Computed values

Within BEEF-vdW, CaC2-type KO$_{2}$ is found to have a spin magnetic moment μ$_{S}$ on the oxygen atom of 0.33 μB.